DFT results

r²SCAN run on GaV5B2 (space group I4/mcm), neutral H at an interstitial site, 32-atom supercell finished: density of states within about 0.4 eV of the Fermi level = 0.523 states/eV per atom
HSE03 run on Cu9Zr2Y (space group R-3m), neutral Cu monovacancy (site 3 of 3), 36-atom supercell (remark: doubtful: the average over energy may be far from the value at the Fermi level itself, and can even change the other way) finished: density of states within about 0.4 eV of the Fermi level = 0.564 states/eV per atom
HSEsol+SOC run on CoTiSi (space group P31m), Si-site Rh (next to 6 Co and 3 Ti), 1/9 substitution finished: density of states within about 0.4 eV of the Fermi level = 0.373 states/eV per atom
r²SCAN run on GaCu2AgS4 (space group I-42m), S-site P, 1/16 substitution finished: density of states within about 0.4 eV of the Fermi level = 0.581 states/eV per atom
HSE06 run on AuPdPt2Mg4 (space group R-3m) finished: density of states within about 0.4 eV of the Fermi level = 0.272 states/eV per atom
PBEsol run on AgPtNb6 (space group Pm-3) finished: density of states within about 0.4 eV of the Fermi level = 1.053 states/eV per atom
PBEsol run on CuAgMg (space group P4/nmm), Cu-site Zn, 1/8 substitution finished: density of states within about 0.4 eV of the Fermi level = 0.282 states/eV per atom
r²SCAN run on VW3S6Se2 (space group Imm2), S-site P (next to 3 W), 1/12 substitution finished: density of states within about 0.4 eV of the Fermi level = 0.406 states/eV per atom
WC run on PdRhLa4 (space group P4/mcc) finished: density of states within about 0.4 eV of the Fermi level = 1.194 states/eV per atom
AM05 run on CuAu6V (space group Pmmm), neutral Au monovacancy (site 2 of 4), 32-atom supercell finished: density of states within about 0.4 eV of the Fermi level = 0.690 states/eV per atom, net spin moment of the cell = 0.000 μB, largest spin moment on one atom = 2.538 μB
LDA run on WMoSi3C5 (space group Cm) finished: density of states within about 0.4 eV of the Fermi level = 0.366 states/eV per atom
r²SCAN run on hexagonal pentaniobium trisilicide, Si-site Mn, 1/12 substitution finished: density of states within about 0.4 eV of the Fermi level = 0.668 states/eV per atom
r²SCAN run on B2 GaCo, Ga-site Ca, with 25% calcium finished: density of states within about 0.4 eV of the Fermi level = 0.463 states/eV per atom
HSE06 run on chromium gallium carbide MAX phase, Ga-site Li, 1/8 substitution finished: density of states within about 0.4 eV of the Fermi level = 0.353 states/eV per atom
HISS run on Co3Fe5B4 (space group Cm) finished: density of states within about 0.4 eV of the Fermi level = 0.262 states/eV per atom, spin polarisation near the Fermi level = -14.17 %, largest spin moment on one atom = 3.204 μB
HISS run on In2BSb3 (space group I-4m2), Se substituting for Sb (next to 2 B), 1 in 15 (remark: doubtful: a missing or small moment may come from starting with too little spin, or none) finished: density of states within about 0.4 eV of the Fermi level = 0.116 states/eV per atom
optB88-vdW run on Ga4Pd2Sc3 (space group P-6) finished: density of states within about 0.4 eV of the Fermi level = 0.409 states/eV per atom
LDA run on MoUB4 (space group Cmmm), U-site Hf, 1/4 substitution finished: density of states within about 0.4 eV of the Fermi level = 0.674 states/eV per atom, largest spin moment on one atom = 0.000 μB
r²SCAN run on AgAuMg2 (space group Fm-3m), Au-site Pd, 1/16 substitution (remark: doubtful) finished: density of states within about 0.4 eV of the Fermi level = 0.253 states/eV per atom
r²SCAN run on alpha′-InAg3, In-site As, 1/8 substitution finished: density of states within about 0.4 eV of the Fermi level = 0.323 states/eV per atom
r²SCAN run on Bi3Ag2Au3 (space group P6_3/mcm), Ag-site Cd, 1/8 substitution finished: density of states within about 0.4 eV of the Fermi level = 0.365 states/eV per atom
AM05 run on CaAlSi (space group I41md), Sb substituting for Si, 1 in 10 finished: density of states within about 0.4 eV of the Fermi level = 0.342 states/eV per atom
HSE06 run on TaZr2HfN4 (space group P3m1), neutral Hf monovacancy, 32-atom supercell finished: density of states within about 0.4 eV of the Fermi level = 0.175 states/eV per atom
HSE06 run on 2H-tantalum disulfide (space group P6_3/mmc), S-site Ge, 1/16 substitution finished: density of states within about 0.4 eV of the Fermi level = 0.457 states/eV per atom
vdW-DF-cx run on Al3InZn4Sr2 (space group C222), Zn-site Li (site 2 of 3), 1/12 substitution finished: density of states within about 0.4 eV of the Fermi level = 0.403 states/eV per atom
LDA run on Mo3TaSe7Te (space group P3m1) finished: density of states within about 0.4 eV of the Fermi level = 0.244 states/eV per atom
SCAN run on Mo4W3 (space group I4/mmm) finished: density of states within about 0.4 eV of the Fermi level = 0.519 states/eV per atom
HSE12s run on Sn2Ti3Zr3Si (space group P-62m) finished: density of states within about 0.4 eV of the Fermi level = 0.440 states/eV per atom
HSE06 run on Ag3Pd2Mg3 (space group P-62m), neutral Mg monovacancy, 24-atom supercell finished: density of states within about 0.4 eV of the Fermi level = 0.269 states/eV per atom
r2SCAN+D3(BJ)-ATM run on W2C (space group P-31m), Mg substituting for W, 1 in 18 finished: density of states within about 0.4 eV of the Fermi level = 0.454 states/eV per atom
LDA run on Nb2Zr2CN (space group P4mm), neutral Zr monovacancy (next to 1 N), 24-atom supercell finished: density of states within about 0.4 eV of the Fermi level = 0.778 states/eV per atom
r2SCAN+D3(BJ)-ATM+SOC run on Zr5Si3 (space group Fmmm), Si-site Ga (9-fold site), 1/12 substitution finished: density of states within about 0.4 eV of the Fermi level = 0.893 states/eV per atom